Relaxed structures from a DFT study of the reaction Si-H* + Cu(hfac)2 → Si-Cu(hfac)* + Hhfac (ligand exchange on a hydrogen-ended surface) on Si(100)-(2×1), with one H on each dimer atom

They can include metastable forms and reference structures, such as a clean host or a free molecule. Learned potentials proposed many of the starting structures, and made any amorphous part.

A slab (C10CuF12H26O4Si56, net moment 1 μB), relaxed in r2SCAN+rVV10 with the first 32 atoms held:
109
Lattice="10.8715 0 0 0 10.8715 0 0 0 30" pbc="T T F"
H 0.806 0.806 6.005
H 6.239 0.804 6
H 1.912 1.912 6.005
H 7.35 1.914 6
H 3.524 3.524 6.005
H 8.957 3.522 6
H 4.63 4.63 6.005
H 10.068 4.632 6
H 0.804 6.239 6
H 6.242 6.242 6.005
H 7.348 7.348 6.005
H 1.914 7.35 6
H 3.522 8.957 6
H 8.959 8.959 6.005
H 4.632 10.068 6
H 10.066 10.066 6.005
Si 0 0 6.928
Si 5.436 0 6.928
Si 2.718 2.718 6.928
Si 8.154 2.718 6.928
Si 0 5.436 6.928
Si 5.436 5.436 6.928
Si 2.718 8.154 6.928
Si 8.154 8.154 6.928
Si 4.077 1.359 8.287
Si 9.513 1.359 8.287
Si 1.359 4.077 8.287
Si 6.795 4.077 8.287
Si 4.077 6.795 8.287
Si 9.513 6.795 8.287
Si 1.359 9.513 8.287
Si 6.795 9.513 8.287
Si 8.129 0.023 9.643
Si 5.458 2.694 9.644
Si 10.849 2.742 9.644
Si 8.179 5.413 9.643
Si 2.694 5.457 9.643
Si 0.023 8.129 9.643
Si 5.413 8.178 9.643
Si 2.741 10.85 9.643
Si 1.362 1.362 10.918
Si 4.074 4.074 10.919
Si 6.798 6.798 10.915
Si 9.509 9.51 10.915
Si 6.794 1.358 11.085
Si 9.514 4.078 11.085
Si 1.357 6.791 11.084
Si 4.079 9.517 11.084
Si 10.868 0 12.222
Si 2.718 2.718 12.243
Si 5.44 5.436 12.223
Si 8.154 8.154 12.239
Si 5.435 0.003 12.491
Si 8.154 2.718 12.482
Si 0.001 5.433 12.491
Si 2.718 8.154 12.476
Si 9.591 1.282 13.717
Si 4.003 1.437 13.739
Si 1.433 3.999 13.739
Si 6.716 4.154 13.717
Si 4.156 6.72 13.709
Si 9.435 6.866 13.733
Si 6.873 9.441 13.733
Si 1.28 9.588 13.709
Si 2.204 0.498 14.933
Si 0.505 2.198 14.947
Si 4.93 3.238 14.947
Si 3.232 4.937 14.933
Si 7.645 5.934 14.947
Si 5.947 7.639 14.932
Si 10.361 8.668 14.932
Si 8.663 10.374 14.946
H 2.552 0.096 16.323
H 0.122 2.533 16.348
H 5.313 2.903 16.348
H 2.882 5.339 16.322
H 8.003 5.553 16.344
H 5.557 8.004 16.329
H 10.752 8.304 16.328
H 8.306 10.756 16.343
F 5.253 0.213 16.826
F 0.189 5.223 16.836
C 5.217 0.166 18.173
C 0.229 5.275 18.182
O 9.238 6.628 18.501
O 7.081 9.687 18.497
F 3.946 0.305 18.56
F 5.916 1.197 18.642
F 1.501 5.138 18.566
F 4.317 5.464 18.605
C 10.49 6.612 18.621
C 5.828 9.702 18.615
F 1.119 10.863 18.624
F 10.404 4.246 18.658
Cu 8.159 8.157 18.743
C 0.452 7.649 19.032
C 4.995 8.665 19.026
O 6.696 6.997 19.089
H 3.941 8.848 19.145
O 9.623 9.318 19.091
C 5.51 7.389 19.241
H 1.506 7.465 19.154
C 10.809 8.925 19.245
C 4.565 6.254 19.658
C 0.881 10.06 19.668
F 3.39 6.721 20.116
F 2.061 9.592 20.113
F 5.111 5.512 20.619
F 0.339 10.788 20.643

A slab (C10CuF12H26O4Si56, net moment 1 μB), relaxed in r2SCAN+rVV10 with the first 32 atoms held:
109
Lattice="10.8715 0 0 0 10.8715 0 0 0 30" pbc="T T F"
H 0.806 0.806 6.005
H 6.239 0.804 6
H 1.912 1.912 6.005
H 7.35 1.914 6
H 3.524 3.524 6.005
H 8.957 3.522 6
H 4.63 4.63 6.005
H 10.068 4.632 6
H 0.804 6.239 6
H 6.242 6.242 6.005
H 7.348 7.348 6.005
H 1.914 7.35 6
H 3.522 8.957 6
H 8.959 8.959 6.005
H 4.632 10.068 6
H 10.066 10.066 6.005
Si 0 0 6.928
Si 5.436 0 6.928
Si 2.718 2.718 6.928
Si 8.154 2.718 6.928
Si 0 5.436 6.928
Si 5.436 5.436 6.928
Si 2.718 8.154 6.928
Si 8.154 8.154 6.928
Si 4.077 1.359 8.287
Si 9.513 1.359 8.287
Si 1.359 4.077 8.287
Si 6.795 4.077 8.287
Si 4.077 6.795 8.287
Si 9.513 6.795 8.287
Si 1.359 9.513 8.287
Si 6.795 9.513 8.287
Si 8.133 0.022 9.642
Si 5.46 2.694 9.642
Si 10.849 2.74 9.645
Si 8.177 5.414 9.645
Si 2.693 5.46 9.641
Si 0.024 8.128 9.644
Si 5.411 8.177 9.643
Si 2.741 10.848 9.645
Si 1.358 1.357 10.921
Si 4.075 4.078 10.911
Si 6.794 6.798 10.919
Si 9.515 9.512 10.917
Si 6.8 1.359 11.08
Si 9.517 4.079 11.085
Si 1.358 6.792 11.085
Si 4.075 9.509 11.086
Si 2.717 2.724 12.228
Si 5.431 5.437 12.226
Si 8.153 8.16 12.235
Si 0.005 10.862 12.238
Si 5.44 0.001 12.476
Si 8.159 2.717 12.481
Si 0.004 5.434 12.493
Si 2.714 8.147 12.489
Si 9.6 1.285 13.722
Si 4.005 1.435 13.706
Si 1.441 3.997 13.736
Si 6.717 4.153 13.71
Si 4.149 6.711 13.727
Si 9.435 6.876 13.725
Si 6.866 9.442 13.73
Si 1.285 9.58 13.74
Si 2.233 0.5 14.937
Si 0.53 2.189 14.94
Si 4.935 3.218 14.929
Si 7.631 5.953 14.919
Si 5.931 7.653 14.943
Si 8.661 10.375 14.94
Si 3.231 4.923 14.959
Si 10.356 8.661 14.957
H 2.634 0.152 16.329
H 0.172 2.519 16.342
H 5.343 2.805 16.302
H 7.985 5.573 16.313
H 5.559 8.022 16.34
H 8.284 10.781 16.339
H 2.859 5.3 16.354
H 10.697 8.267 16.355
F 10.648 4.947 17.077
F 1.727 9.099 17.951
O 9.573 2.697 18.282
C 10.031 4.989 18.265
C 9.029 3.829 18.402
F 9.444 6.19 18.374
O 10.441 0.224 18.54
F 4.956 4.602 18.485
Cu 8.696 1.023 18.556
O 6.969 1.839 18.696
C 7.693 4.11 18.651
H 7.364 5.133 18.738
F 4.449 2.52 18.811
C 6.764 3.077 18.775
F 6.882 7.579 18.942
C 5.316 3.475 19.119
C 1.344 9.655 19.113
C 10.71 9.984 19.067
O 7.84 10.266 19.071
F 0.092 4.902 19.22
F 2.067 10.754 19.307
C 8.447 9.252 19.506
C 9.82 9.039 19.573
H 10.199 8.126 20
C 7.491 8.152 19.996
F 1.629 8.784 20.091
F 5.232 3.71 20.442
F 8.122 7.186 20.677
F 6.549 8.667 20.786

A slab (C10CuF12H26O4Si56, net moment 1 μB), relaxed in r2SCAN+rVV10 with the first 32 atoms held:
109
Lattice="10.8715 0 0 0 10.8715 0 0 0 30" pbc="T T F"
H 0.806 0.806 6.005
H 6.239 0.804 6
H 1.912 1.912 6.005
H 7.35 1.914 6
H 3.524 3.524 6.005
H 8.957 3.522 6
H 4.63 4.63 6.005
H 10.068 4.632 6
H 0.804 6.239 6
H 6.242 6.242 6.005
H 7.348 7.348 6.005
H 1.914 7.35 6
H 3.522 8.957 6
H 8.959 8.959 6.005
H 4.632 10.068 6
H 10.066 10.066 6.005
Si 0 0 6.928
Si 5.436 0 6.928
Si 2.718 2.718 6.928
Si 8.154 2.718 6.928
Si 0 5.436 6.928
Si 5.436 5.436 6.928
Si 2.718 8.154 6.928
Si 8.154 8.154 6.928
Si 4.077 1.359 8.287
Si 9.513 1.359 8.287
Si 1.359 4.077 8.287
Si 6.795 4.077 8.287
Si 4.077 6.795 8.287
Si 9.513 6.795 8.287
Si 1.359 9.513 8.287
Si 6.795 9.513 8.287
Si 8.129 0.025 9.643
Si 5.459 2.695 9.643
Si 10.849 2.74 9.644
Si 8.177 5.412 9.645
Si 2.694 5.459 9.643
Si 0.023 8.13 9.642
Si 5.411 8.179 9.642
Si 2.741 10.849 9.645
Si 1.36 1.361 10.921
Si 4.078 4.078 10.916
Si 6.79 6.796 10.915
Si 9.511 9.512 10.913
Si 6.795 1.361 11.085
Si 9.513 4.074 11.085
Si 1.358 6.794 11.084
Si 4.078 9.514 11.085
Si 2.722 2.722 12.235
Si 5.435 5.437 12.233
Si 8.15 8.155 12.227
Si 10.869 10.868 12.23
Si 5.436 0.005 12.486
Si 8.15 2.721 12.489
Si 0 5.433 12.485
Si 2.72 8.151 12.483
Si 9.587 1.281 13.724
Si 4.006 1.444 13.729
Si 1.441 4.005 13.73
Si 6.718 4.162 13.729
Si 4.151 6.714 13.727
Si 9.426 6.866 13.715
Si 6.867 9.434 13.724
Si 1.286 9.588 13.718
Si 2.215 0.506 14.933
Si 0.511 2.205 14.93
Si 5.938 7.648 14.942
Si 10.372 8.644 14.926
Si 8.672 10.348 14.935
Si 4.937 3.23 14.955
Si 3.227 4.93 14.962
Si 7.648 5.946 14.96
H 2.597 0.122 16.318
H 0.11 2.583 16.313
H 5.344 2.858 16.34
H 8.044 5.563 16.345
H 5.522 8.067 16.313
H 10.741 8.233 16.307
H 2.847 5.316 16.353
H 8.294 10.716 16.35
F 2.204 8.895 17.807
F 3.886 1.478 18.127
F 6.26 6.36 18.336
F 10.269 3.632 18.528
O 7.33 8.758 18.628
O 9.88 9.337 18.628
Cu 8.3 10.413 18.58
C 0.585 0.25 18.715
O 9.269 1.19 18.724
F 1.425 2.881 18.688
F 0.813 7.493 18.699
C 0.179 9.791 18.68
H 1.636 0.484 18.769
O 6.718 0.604 18.753
C 10.522 1.28 18.787
C 1.289 8.725 18.78
C 6.116 8.656 18.943
F 4.316 7.084 18.956
C 5.59 0.144 19.066
C 0.16 2.7 19.095
C 5.636 7.207 19.152
C 5.207 9.683 19.185
C 4.517 1.224 19.292
H 4.196 9.441 19.47
F 5.044 2.357 19.735
F 1.935 8.852 19.958
F 3.583 0.818 20.17
F 0.128 2.887 20.425
F 5.901 6.841 20.416

A slab (C10CuF12H26O4Si56, net moment 1 μB), relaxed in r2SCAN+rVV10 with the first 32 atoms held:
109
Lattice="10.8715 0 0 0 10.8715 0 0 0 30" pbc="T T F"
H 0.806 0.806 6.006
H 6.239 0.804 6
H 1.912 1.912 6.006
H 7.35 1.914 6
H 3.524 3.524 6.006
H 8.957 3.522 6
H 4.63 4.63 6.006
H 10.068 4.632 6
H 0.804 6.239 6
H 6.242 6.242 6.006
H 7.348 7.348 6.006
H 1.914 7.35 6
H 3.522 8.957 6
H 8.959 8.959 6.006
H 4.632 10.068 6
H 10.066 10.066 6.006
Si 0 0 6.928
Si 5.436 0 6.928
Si 2.718 2.718 6.928
Si 8.154 2.718 6.928
Si 0 5.436 6.928
Si 5.436 5.436 6.928
Si 2.718 8.154 6.928
Si 8.154 8.154 6.928
Si 4.077 1.359 8.287
Si 9.513 1.359 8.287
Si 1.359 4.077 8.287
Si 6.795 4.077 8.287
Si 4.077 6.795 8.287
Si 9.513 6.795 8.287
Si 1.359 9.513 8.287
Si 6.795 9.513 8.287
Si 8.13 0.025 9.642
Si 5.459 2.693 9.644
Si 10.849 2.74 9.643
Si 8.177 5.414 9.644
Si 2.696 5.459 9.643
Si 0.023 8.131 9.645
Si 5.412 8.177 9.644
Si 2.742 10.847 9.645
Si 1.359 1.357 10.918
Si 4.075 4.074 10.917
Si 6.795 6.797 10.918
Si 9.512 9.518 10.916
Si 6.792 1.354 11.086
Si 9.514 4.076 11.082
Si 1.365 6.798 11.083
Si 4.078 9.512 11.089
Si 2.716 2.715 12.234
Si 5.435 5.434 12.229
Si 8.148 8.167 12.231
Si 0.003 10.869 12.237
Si 8.155 2.712 12.479
Si 0.007 5.435 12.477
Si 2.721 8.153 12.494
Si 5.434 10.868 12.495
Si 9.592 1.284 13.724
Si 3.994 1.431 13.73
Si 1.438 4.003 13.726
Si 6.716 4.141 13.714
Si 4.16 6.714 13.729
Si 9.444 6.879 13.699
Si 6.866 9.434 13.745
Si 1.285 9.592 13.737
Si 0.502 2.22 14.946
Si 4.929 3.218 14.94
Si 3.233 4.923 14.945
Si 7.655 5.943 14.894
Si 10.363 8.656 14.946
Si 8.667 10.365 14.946
Si 2.203 0.514 14.961
Si 5.946 7.635 14.962
H 0.111 2.612 16.334
H 5.301 2.827 16.327
H 2.865 5.296 16.339
H 8.112 5.551 16.255
H 10.724 8.271 16.347
H 8.319 10.758 16.346
H 2.563 0.139 16.359
H 5.579 7.978 16.365
F 5.369 0.008 16.904
F 7.672 3.417 17.834
F 6.062 4.865 17.962
C 5.415 0.049 18.249
F 1.916 6.635 18.361
C 7.186 4.454 18.539
O 7.03 9.251 18.504
F 5.126 1.299 18.632
H 9.866 4.227 18.601
F 1.339 4.564 18.646
C 9.564 5.257 18.71
C 8.213 5.593 18.656
O 7.695 6.736 18.743
F 4.469 10.109 18.72
C 6.81 10.473 18.712
F 10.697 1.749 18.896
C 10.526 6.238 18.917
Cu 8.673 8.364 18.885
O 10.351 7.481 19.044
C 1.126 5.82 19.061
C 7.679 0.547 19.245
O 9.576 9.977 19.348
H 7.338 1.554 19.408
C 9.008 0.219 19.496
F 6.879 3.996 19.768
C 9.968 1.333 19.948
F 9.311 2.399 20.431
F 1.489 5.895 20.351
F 10.802 0.897 20.887

A slab (C5CuF6H24O2Si56, net moment 1 μB), relaxed in r2SCAN+rVV10 with the first 32 atoms held:
94
Lattice="10.8715 0 0 0 10.8715 0 0 0 30" pbc="T T F"
H 0.806 0.806 6.005
H 6.239 0.804 6
H 1.912 1.912 6.005
H 7.35 1.914 6
H 3.524 3.524 6.005
H 8.957 3.522 6
H 4.63 4.63 6.005
H 10.068 4.632 6
H 0.804 6.239 6
H 6.242 6.242 6.005
H 7.348 7.348 6.005
H 1.914 7.35 6
H 3.522 8.957 6
H 8.959 8.959 6.005
H 4.632 10.068 6
H 10.066 10.066 6.005
Si 0 0 6.928
Si 5.436 0 6.928
Si 2.718 2.718 6.928
Si 8.154 2.718 6.928
Si 0 5.436 6.928
Si 5.436 5.436 6.928
Si 2.718 8.154 6.928
Si 8.154 8.154 6.928
Si 4.077 1.359 8.287
Si 9.513 1.359 8.287
Si 1.359 4.077 8.287
Si 6.795 4.077 8.287
Si 4.077 6.795 8.287
Si 9.513 6.795 8.287
Si 1.359 9.513 8.287
Si 6.795 9.513 8.287
Si 8.131 0.023 9.646
Si 5.458 2.696 9.644
Si 10.849 2.739 9.641
Si 8.178 5.413 9.641
Si 2.696 5.458 9.645
Si 0.022 8.132 9.646
Si 5.414 8.176 9.64
Si 2.74 10.848 9.641
Si 1.362 1.362 10.916
Si 4.077 4.077 10.921
Si 6.79 6.79 10.914
Si 9.512 9.515 10.925
Si 6.794 1.36 11.086
Si 9.513 4.075 11.077
Si 1.359 6.796 11.086
Si 4.08 9.512 11.076
Si 0.003 0.002 12.239
Si 2.719 2.717 12.235
Si 5.437 5.435 12.237
Si 8.15 8.151 12.232
Si 5.426 0.004 12.481
Si 8.151 2.726 12.482
Si 0.006 5.422 12.478
Si 2.732 8.15 12.48
Si 9.595 1.307 13.726
Si 3.993 1.435 13.734
Si 1.436 3.992 13.73
Si 6.717 4.156 13.733
Si 4.158 6.715 13.733
Si 9.416 6.835 13.71
Si 6.844 9.427 13.719
Si 1.323 9.609 13.716
Si 4.928 3.223 14.95
Si 3.222 4.927 14.948
Si 10.414 8.612 14.861
Si 8.637 10.381 14.867
Si 2.213 0.517 14.979
Si 0.508 2.217 14.972
Si 7.638 5.94 14.968
Si 5.938 7.644 14.966
H 0.117 2.623 16.349
H 5.306 2.846 16.343
H 2.843 5.305 16.34
H 10.749 8.255 16.331
H 2.604 0.12 16.36
H 8.038 5.563 16.354
H 5.562 8.036 16.355
Cu 9.574 9.618 16.757
O 10.653 0.025 17.791
O 8.49 9.014 18.253
C 10.428 0.24 19.01
F 1.699 1.236 19.195
F 10.852 2.555 19.158
C 8.607 9.511 19.404
C 0.429 1.363 19.597
C 9.491 10.499 19.844
F 6.359 9.085 19.986
C 7.617 8.908 20.414
F 7.829 7.589 20.53
F 0.418 1.392 20.935
H 9.443 10.807 20.875
F 7.715 9.448 21.636

A slab (C5CuF6H24O2Si56, net moment 1 μB), relaxed in r2SCAN+rVV10 with the first 32 atoms held:
94
Lattice="10.8715 0 0 0 10.8715 0 0 0 30" pbc="T T F"
H 0.806 0.806 6.005
H 6.239 0.804 6
H 1.912 1.912 6.005
H 7.35 1.914 6
H 3.524 3.524 6.005
H 8.957 3.522 6
H 4.63 4.63 6.005
H 10.068 4.632 6
H 0.804 6.239 6
H 6.242 6.242 6.005
H 7.348 7.348 6.005
H 1.914 7.35 6
H 3.522 8.957 6
H 8.959 8.959 6.005
H 4.632 10.068 6
H 10.066 10.066 6.005
Si 0 0 6.928
Si 5.436 0 6.928
Si 2.718 2.718 6.928
Si 8.154 2.718 6.928
Si 0 5.436 6.928
Si 5.436 5.436 6.928
Si 2.718 8.154 6.928
Si 8.154 8.154 6.928
Si 4.077 1.359 8.287
Si 9.513 1.359 8.287
Si 1.359 4.077 8.287
Si 6.795 4.077 8.287
Si 4.077 6.795 8.287
Si 9.513 6.795 8.287
Si 1.359 9.513 8.287
Si 6.795 9.513 8.287
Si 8.13 0.024 9.646
Si 5.458 2.696 9.645
Si 10.849 2.739 9.641
Si 8.177 5.412 9.64
Si 2.695 5.459 9.646
Si 0.021 8.133 9.647
Si 5.414 8.176 9.64
Si 2.74 10.848 9.641
Si 1.362 1.362 10.916
Si 4.077 4.077 10.922
Si 6.79 6.79 10.913
Si 9.511 9.515 10.926
Si 6.793 1.36 11.086
Si 9.513 4.075 11.077
Si 1.359 6.796 11.086
Si 4.079 9.512 11.076
Si 0.003 0.003 12.239
Si 2.718 2.716 12.236
Si 5.437 5.436 12.237
Si 8.149 8.151 12.233
Si 5.425 0.004 12.482
Si 8.151 2.726 12.482
Si 0.005 5.423 12.479
Si 2.732 8.151 12.481
Si 9.595 1.307 13.726
Si 3.993 1.435 13.735
Si 1.435 3.993 13.73
Si 6.717 4.157 13.733
Si 4.158 6.716 13.733
Si 9.415 6.836 13.711
Si 6.844 9.427 13.72
Si 1.321 9.61 13.718
Si 4.928 3.224 14.95
Si 3.223 4.927 14.948
Si 10.408 8.617 14.86
Si 8.635 10.383 14.869
Si 2.212 0.518 14.981
Si 0.506 2.218 14.973
Si 7.638 5.941 14.969
Si 5.938 7.646 14.968
H 5.308 2.846 16.342
H 2.843 5.307 16.34
H 10.74 8.262 16.333
H 2.601 0.121 16.363
H 0.116 2.624 16.351
H 8.037 5.563 16.355
H 5.559 8.037 16.356
Cu 9.564 9.608 16.761
O 10.611 0.025 17.816
O 8.438 9.013 18.229
C 10.327 0.273 19.014
F 1.562 1.341 19.223
F 10.67 2.599 19.174
C 8.494 9.546 19.367
C 0.286 1.422 19.612
F 6.218 9.15 19.846
C 9.352 10.551 19.82
C 7.451 8.974 20.341
F 7.645 7.657 20.501
H 9.254 0.016 20.839
F 0.261 1.446 20.951
F 7.493 9.545 21.553

A slab (C5CuF6H24O2Si56, net moment 1 μB), relaxed in r2SCAN+rVV10 with the first 32 atoms held:
94
Lattice="10.8715 0 0 0 10.8715 0 0 0 30" pbc="T T F"
H 0.806 0.806 6.005
H 6.239 0.804 6
H 1.912 1.912 6.005
H 7.35 1.914 6
H 3.524 3.524 6.005
H 8.957 3.522 6
H 4.63 4.63 6.005
H 10.068 4.632 6
H 0.804 6.239 6
H 6.242 6.242 6.005
H 7.348 7.348 6.005
H 1.914 7.35 6
H 3.522 8.957 6
H 8.959 8.959 6.005
H 4.632 10.068 6
H 10.066 10.066 6.005
Si 0 0 6.928
Si 5.436 0 6.928
Si 2.718 2.718 6.928
Si 8.154 2.718 6.928
Si 0 5.436 6.928
Si 5.436 5.436 6.928
Si 2.718 8.154 6.928
Si 8.154 8.154 6.928
Si 4.077 1.359 8.287
Si 9.513 1.359 8.287
Si 1.359 4.077 8.287
Si 6.795 4.077 8.287
Si 4.077 6.795 8.287
Si 9.513 6.795 8.287
Si 1.359 9.513 8.287
Si 6.795 9.513 8.287
Si 8.131 0.023 9.646
Si 5.459 2.696 9.644
Si 10.849 2.739 9.641
Si 8.178 5.412 9.641
Si 2.696 5.458 9.645
Si 0.022 8.132 9.646
Si 5.414 8.176 9.64
Si 2.74 10.848 9.641
Si 1.362 1.362 10.916
Si 4.078 4.077 10.921
Si 6.79 6.79 10.914
Si 9.512 9.515 10.926
Si 6.794 1.36 11.086
Si 9.513 4.075 11.077
Si 1.359 6.796 11.086
Si 4.08 9.512 11.077
Si 0.003 0.002 12.24
Si 2.719 2.717 12.235
Si 5.437 5.435 12.237
Si 8.149 8.151 12.232
Si 5.426 0.004 12.482
Si 8.151 2.726 12.482
Si 0.006 5.423 12.479
Si 2.732 8.15 12.48
Si 9.595 1.306 13.727
Si 3.993 1.435 13.733
Si 1.436 3.992 13.729
Si 6.717 4.156 13.733
Si 4.158 6.715 13.733
Si 9.416 6.836 13.71
Si 6.845 9.427 13.72
Si 1.323 9.61 13.717
Si 4.928 3.223 14.95
Si 3.223 4.926 14.948
Si 10.412 8.614 14.861
Si 8.636 10.381 14.87
Si 2.213 0.518 14.98
Si 0.508 2.218 14.971
Si 7.638 5.941 14.968
Si 5.938 7.645 14.966
H 0.117 2.628 16.347
H 5.307 2.844 16.342
H 2.842 5.305 16.34
H 10.742 8.256 16.333
H 2.607 0.12 16.36
H 8.037 5.563 16.354
H 5.561 8.036 16.354
Cu 9.584 9.62 16.761
O 10.678 0.037 17.771
O 8.495 9.059 18.269
C 10.449 0.285 18.982
F 1.71 1.314 19.113
F 10.842 2.606 19.119
C 8.611 9.585 19.407
C 0.449 1.421 19.546
C 9.503 10.574 19.827
F 6.351 9.231 19.99
C 7.603 9.024 20.424
F 7.776 7.702 20.561
H 9.454 0.036 20.851
F 0.47 1.451 20.884
F 7.714 9.581 21.637

A slab (C5CuF6H24O2Si56, net moment 1 μB), relaxed in r2SCAN+rVV10 with the first 32 atoms held:
94
Lattice="10.8715 0 0 0 10.8715 0 0 0 30" pbc="T T F"
H 0.806 0.806 6.006
H 6.239 0.804 6
H 1.912 1.912 6.006
H 7.35 1.914 6
H 3.524 3.524 6.006
H 8.957 3.522 6
H 4.63 4.63 6.006
H 10.068 4.632 6
H 0.804 6.239 6
H 6.242 6.242 6.006
H 7.348 7.348 6.006
H 1.914 7.35 6
H 3.522 8.957 6
H 8.959 8.959 6.006
H 4.632 10.068 6
H 10.066 10.066 6.006
Si 0 0 6.928
Si 5.436 0 6.928
Si 2.718 2.718 6.928
Si 8.154 2.718 6.928
Si 0 5.436 6.928
Si 5.436 5.436 6.928
Si 2.718 8.154 6.928
Si 8.154 8.154 6.928
Si 4.077 1.359 8.287
Si 9.513 1.359 8.287
Si 1.359 4.077 8.287
Si 6.795 4.077 8.287
Si 4.077 6.795 8.287
Si 9.513 6.795 8.287
Si 1.359 9.513 8.287
Si 6.795 9.513 8.287
Si 8.133 0.025 9.645
Si 5.46 2.696 9.64
Si 10.85 2.734 9.643
Si 8.176 5.413 9.637
Si 2.696 5.46 9.643
Si 0.022 8.139 9.649
Si 5.414 8.175 9.643
Si 2.736 10.847 9.648
Si 1.35 1.353 10.933
Si 4.081 4.077 10.913
Si 6.791 6.785 10.914
Si 9.511 9.522 10.934
Si 6.795 1.362 11.079
Si 9.514 4.076 11.069
Si 1.363 6.8 11.082
Si 4.079 9.511 11.081
Si 2.728 2.712 12.223
Si 5.438 5.429 12.238
Si 8.156 8.141 12.225
Si 0 10.859 12.282
Si 5.433 0.007 12.476
Si 8.137 2.742 12.473
Si 0.002 5.428 12.464
Si 2.728 8.152 12.488
Si 9.575 1.341 13.733
Si 4.003 1.436 13.724
Si 1.457 4.016 13.697
Si 6.713 4.153 13.744
Si 4.161 6.715 13.728
Si 9.437 6.844 13.705
Si 6.853 9.425 13.702
Si 1.3 9.575 13.753
Si 0.572 2.231 14.939
Si 3.232 4.927 14.946
Si 7.656 5.939 14.946
Si 5.951 7.639 14.947
Si 10.392 8.594 14.941
Si 8.691 10.252 14.862
Si 2.234 0.498 14.963
Si 4.928 3.215 14.958
Cu 9.277 1.207 16.039
H 0.253 2.697 16.331
H 5.29 2.817 16.346
H 2.829 5.303 16.333
H 8.065 5.59 16.331
H 5.575 8.032 16.337
H 10.738 8.225 16.342
H 2.613 0.145 16.361
O 8.335 2.621 17.03
O 10.201 0.437 17.594
F 6.641 4.237 18.217
C 8.527 2.785 18.262
C 10.126 0.972 18.73
F 8.545 5.081 18.821
C 7.772 3.979 18.878
C 9.363 2.071 19.125
F 1.431 0.348 19.386
C 0.147 0.279 19.772
F 10.69 9.856 19.876
H 9.405 2.375 20.159
F 7.46 3.774 20.165
F 0.057 0.826 20.992

A slab (C5CuF6H24O2Si56, net moment 1 μB), relaxed in r2SCAN+rVV10 with the first 32 atoms held:
94
Lattice="10.8715 0 0 0 10.8715 0 0 0 30" pbc="T T F"
H 0.806 0.806 6.005
H 6.239 0.804 6
H 1.912 1.912 6.005
H 7.35 1.914 6
H 3.524 3.524 6.005
H 8.957 3.522 6
H 4.63 4.63 6.005
H 10.068 4.632 6
H 0.804 6.239 6
H 6.242 6.242 6.005
H 7.348 7.348 6.005
H 1.914 7.35 6
H 3.522 8.957 6
H 8.959 8.959 6.005
H 4.632 10.068 6
H 10.066 10.066 6.005
Si 0 0 6.928
Si 5.436 0 6.928
Si 2.718 2.718 6.928
Si 8.154 2.718 6.928
Si 0 5.436 6.928
Si 5.436 5.436 6.928
Si 2.718 8.154 6.928
Si 8.154 8.154 6.928
Si 4.077 1.359 8.287
Si 9.513 1.359 8.287
Si 1.359 4.077 8.287
Si 6.795 4.077 8.287
Si 4.077 6.795 8.287
Si 9.513 6.795 8.287
Si 1.359 9.513 8.287
Si 6.795 9.513 8.287
Si 8.131 0.025 9.643
Si 5.457 2.696 9.643
Si 10.851 2.738 9.645
Si 8.178 5.412 9.64
Si 2.693 5.461 9.644
Si 0.021 8.132 9.646
Si 5.413 8.176 9.64
Si 2.743 10.847 9.643
Si 1.362 1.354 10.921
Si 4.076 4.078 10.918
Si 6.788 6.787 10.911
Si 9.51 9.517 10.92
Si 6.795 1.36 11.083
Si 9.516 4.082 11.081
Si 1.359 6.798 11.088
Si 4.082 9.511 11.082
Si 2.716 2.722 12.231
Si 5.436 5.432 12.236
Si 8.141 8.155 12.218
Si 0.005 10.861 12.243
Si 5.432 0.007 12.486
Si 8.15 2.729 12.475
Si 10.867 5.442 12.49
Si 2.727 8.153 12.485
Si 9.588 1.296 13.709
Si 3.999 1.446 13.726
Si 1.432 3.999 13.727
Si 6.719 4.155 13.732
Si 4.149 6.709 13.729
Si 9.41 6.884 13.71
Si 6.841 9.405 13.721
Si 1.305 9.591 13.735
Si 0.504 2.21 14.95
Si 8.599 10.404 14.879
Si 2.218 0.516 14.954
Si 4.93 3.226 14.953
Si 3.22 4.923 14.952
Si 7.647 5.941 14.956
Si 5.929 7.627 14.965
Si 10.459 8.578 14.98
H 0.09 7.896 16.214
H 2.617 0.153 16.342
H 0.13 2.602 16.339
H 5.307 2.842 16.345
H 2.84 5.308 16.342
H 8.047 5.564 16.343
H 5.551 8.026 16.352
Cu 9.816 10.19 16.699
O 9.191 0.797 17.808
O 0.445 9.801 17.861
F 9.088 3.484 18.37
F 3.04 9.779 18.657
C 9.862 1.287 18.752
C 0.8 10.533 18.823
C 0.186 0.818 19.298
C 9.229 2.562 19.335
C 2.059 10.016 19.538
F 8.013 2.293 19.825
H 0.632 1.35 20.122
F 1.781 8.862 20.162
F 9.96 3.106 20.316
F 2.526 0.005 20.452
